DFT results

MS1 gives the (110) face of Cu3TlS2 (space group C2/m) (10.9 Å film) an electron affinity (EA) of 3.70 eV.
DFT-PBEsol predicts that a (001) film of Zr2C (about 9 Å thick) has a density of states N(E) averaged over approximately E_F ± 0.2 eV of 0.632 states/eV per atom.